NbPo2H (R3m) by rev-vdW-DF2 → formation energy -0.24 eV per atom
B1 Pt2 (#194), substitutional ruthenium impurity at the platinum site (Ru_Pt), 1 in 16 by PBEsol → ΔE_sub 0.35 eV